First-principles data

Formula; System; Functional; Remark; Result
acetic acid/Cu(110) adsorption system with a clean substrate surface; molecularly adsorbed at 0.93 per nm²; r2SCAN+rVV10; -; "surface preparation energy (distortion to the adsorption geometry) 0.03 eV; deformation energy of the adsorbate 0.08 eV; ΔE_int of the deformed adsorbate and slab -1.04 eV; nonlocal correlation contribution to the adsorption energy (dispersion) -0.25 eV"
SiMe3(NMe2) adsorbed on 4H-SiC(000-1), with one H on each top C atom; molecularly adsorbed at 1.02 per nm²; r2SCAN+rVV10; -; "surface preparation energy (distortion to the adsorption geometry) 0.00 eV; deformation energy of the adsorbate 0.00 eV; ΔE_int of the deformed adsorbate and slab -0.49 eV; nonlocal correlation contribution to the adsorption energy (dispersion) -0.40 eV"
SiMe2(NMe2)2 adsorbed on fluorinated rutile TiO2(110), with 5.2 terminal F and 5.2 bridging F per nm²; molecularly adsorbed at 0.87 per nm²; r2SCAN+rVV10; "the gap nearly closes, so it's sensitive to the cell and method; the surface is metastable, as it has a lower form"; "surface preparation energy (distortion to the adsorption geometry) 0.34 eV; deformation energy of the adsorbate 0.21 eV; ΔE_int of the deformed adsorbate and slab -1.81 eV; nonlocal correlation contribution to the adsorption energy (dispersion) -0.50 eV"
InMe3 adsorbed on α-cristobalite SiO2(101) with 4.9 Cl per nm²; molecularly adsorbed at 0.61 per nm²; r2SCAN+rVV10; -; "surface preparation energy (distortion to the adsorption geometry) 0.01 eV; deformation energy of the adsorbate 0.01 eV; ΔE_int of the deformed adsorbate and slab -0.48 eV; nonlocal correlation contribution to the adsorption energy (dispersion) -0.34 eV"
HfCp(NMe2)3 adsorbed on bare GaN(10-10); molecularly adsorbed at 0.55 per nm²; r2SCAN+rVV10; "partly dissociated, with a bond stretched by over 18%; at best metastable, as a reacted form is lower in r2SCAN+rVV10"; "surface preparation energy (distortion to the adsorption geometry) 0.94 eV; deformation energy of the adsorbate 4.02 eV; ΔE_int of the deformed adsorbate and slab -8.61 eV; nonlocal correlation contribution to the adsorption energy (dispersion) -1.08 eV"
SiMe3(NMe2) adsorbed on AlN(0001), with OH on three in four of the top Al atoms and H2O on the rest; molecularly adsorbed at 1.00 per nm²; r2SCAN+rVV10; "the slab has an unscreened polarization field; the surface is metastable, as it has a lower form"; "surface preparation energy (distortion to the adsorption geometry) 0.07 eV; deformation energy of the adsorbate 0.06 eV; ΔE_int of the deformed adsorbate and slab -0.82 eV; nonlocal correlation contribution to the adsorption energy (dispersion) -0.41 eV"
aniline adsorbed on β-Si3N4(0001) with 6.0 Si-H and 6.0 NH per nm²; molecularly adsorbed at 0.67 per nm²; r2SCAN+rVV10; -; "surface preparation energy (distortion to the adsorption geometry) 0.01 eV; deformation energy of the adsorbate 0.00 eV; ΔE_int of the deformed adsorbate and slab -0.64 eV; nonlocal correlation contribution to the adsorption energy (dispersion) -0.33 eV"
NH2 adsorbed on fluorinated α-Al2O3(1-102), with 8.2 terminal F and 8.2 bridging F per nm²; coverage 0.82 per nm², intact; r2SCAN+rVV10; "the surface is metastable, as it has a lower form; a bond of the surface opens"; "surface preparation energy (distortion to the adsorption geometry) 0.88 eV; deformation energy of the adsorbate 0.04 eV; ΔE_int of the deformed adsorbate and slab -3.00 eV; nonlocal correlation contribution to the adsorption energy (dispersion) -0.10 eV; change in zero-point vibrational energy on adsorption 0.17 eV; maximum harmonic frequency of the adsorbate 3542 1/cm"
Si2Cl6 on bare La2O3(0001) in its hexagonal polymorph; molecularly adsorbed at 0.83 per nm²; r2SCAN+rVV10; at best metastable, as a reacted form is lower in r2SCAN+rVV10; "surface preparation energy (distortion to the adsorption geometry) 1.10 eV; deformation energy of the adsorbate 2.67 eV; ΔE_int of the deformed adsorbate and slab -5.92 eV; nonlocal correlation contribution to the adsorption energy (dispersion) -0.52 eV"
NH2 adsorption on the bare tetragonal-phase SrTiO3(001) slab, SrO termination; molecularly adsorbed at 0.83 per nm²; r2SCAN+rVV10; the real surface's reconstruction is left out; "surface preparation energy (distortion to the adsorption geometry) 0.12 eV; deformation energy of the adsorbate 0.01 eV; ΔE_int of the deformed adsorbate and slab -0.84 eV; nonlocal correlation contribution to the adsorption energy (dispersion) -0.10 eV; change in zero-point vibrational energy on adsorption 0.10 eV; maximum harmonic frequency of the adsorbate 3524 1/cm"